Calculated properties

ZnBeS2 (R3m, #160), (11-20) facet, slab thickness = 3.6 Å
functional: PBE
ionization potential (IP): 6.45 eV

Sn4Cu (Ccce, #68), (110) facet, slab thickness = 11.1 Å
functional: rev-vdW-DF2
electron work function: 4.34 eV

ordered Mg0.25Cd0.25Zn0.5O (Pm, #6)
functional: SevenNet-0 (machine-learned potential)
enthalpy of formation: -1.64 eV/atom

PbSe, thin film exposing the (110) face, approx. thickness 9 Å, Sn instead of the outermost Pb
functional: PBEsol
conduction band minimum below the vacuum level: 4.09 eV

Li2PNO2 (Cmc2_1, #36), Ge dopant on a P site (GeP), site fraction 1/6
functional: r²SCAN0
calculated maximum gap around the Fermi energy: 5.767 eV
calculated electronic gap between occupied and empty levels: 1.688 eV
net spin magnetic moment per cell: 1 μB
largest atomic spin magnetic moment: 0.485 μB

ilmenite SnMgO3, neutral Mg on the Sn site (MgSn), 40-atom supercell, elemental reference states
functional: PBEsol
remark: doubtful
formation energy: 2.50 eV

RuCoSi4 (Pmmn, #59)
functional: r2SCAN
calculated band gap: 0.00 eV

tetrataenite (FeNi), (110) facet, slab thickness = 7.0 Å
functional: RPBE
magnetization M: 1.67 Bohr magnetons per atom